Calculated properties

Bi2ScSbSe2Te4, freestanding sheet | GGA-PBE | unit-cell edge length a: 4.238 angstrom | lattice constant b: 7.418 angstrom | mean nearest-neighbour distance: 2.911 angstrom | height difference Δz between the highest and lowest atoms: 7.277 angstrom | shortest Sb nearest-neighbour distance: 2.903 angstrom | largest Sb–ligand distance in the first coordination shell: 3.294 angstrom